First-principles data

[DFT-r2SCAN] (100)-oriented α-Mg2GeO4 surface: surface energy = 1.14 J/m2
[r²SCAN+rVV10] (001)-oriented ordered Sn0.5Ge0.5Te surface (Pm): surface energy = 0.35 J/m2
[DFT-r2SCAN] (11-1)-oriented Rh4Ga13 surface (C2/m): surface energy = 0.61 J/m2
[DFT-r2SCAN] (131)-oriented Y4PbS2 surface (Cmcm): surface energy = 0.91 J/m2
[r²SCAN+rVV10] (112)-oriented tetragonal SrHfO3 surface: surface energy = 1.72 J/m2
[r²SCAN+rVV10] (10-13)-oriented LiScTeSe surface (P3m1): surface energy = 0.52 J/m2
[DFT-r2SCAN] (041)-oriented MgCoSi2 surface (Cmcm), treated as non-magnetic: surface energy = 1.45 J/m2
[DFT-r2SCAN] (20-1)-oriented Co6Al19 surface (C2/m), treated as non-magnetic: surface energy = 1.41 J/m2
[DFT-r2SCAN] Ta5Ge2As (I4/mcm), (112) surface: surface energy = 1.62 J/m2
[r²SCAN+rVV10] (100)-oriented CuAu-I ordered In0.5Ga0.5As surface: surface energy = 0.75 J/m2
[r²SCAN+rVV10] (010)-oriented AgGa15Ge4Sb8Te4 surface (Cm): surface energy = 0.67 J/m2
[DFT-r2SCAN] (111)-oriented La8MnIr24Ga15 surface (Cmm2): surface energy = 1.72 J/m2
[DFT-r2SCAN] (001)-oriented Zr6As2O surface (C2/m): surface energy = 1.85 J/m2
[r²SCAN+rVV10] (130)-oriented Y4SbS2 surface (Cmcm): surface energy = 0.98 J/m2
[DFT-r2SCAN] (11-1)-oriented La2W3O12 surface (C2/c): surface energy = 0.53 J/m2
[DFT-r2SCAN] (02-3)-oriented Mg16Sn8Ge8BiP31 surface (P1): surface energy = 0.81 J/m2
[DFT-r2SCAN] (211)-oriented Ca2Zn5Si surface (Amm2): surface energy = 0.92 J/m2
[DFT-r2SCAN] ZrMo2Al4 (I4/mmm), (110) surface: surface energy = 2.02 J/m2
[DFT-r2SCAN] (101)-oriented CsNaTiO3 surface (Cmcm): surface energy = 0.57 J/m2
[DFT-r2SCAN] (010)-oriented ZrNb5C5 surface (C2/m): surface energy = 1.77 J/m2
[DFT-r2SCAN] (100)-oriented TaMn3 surface (Fm-3m): surface energy = 2.03 J/m2
[DFT-r2SCAN] (11-20)-oriented Fe8Al surface (R-3): surface energy = 2.56 J/m2
[DFT-r2SCAN] Ca2MgCu2 (C2/c), (201) surface: surface energy = 0.79 J/m2
[DFT-PBEsol] (112)-oriented BaMg4Si3 surface (P4/mmm): surface energy = 0.87 J/m2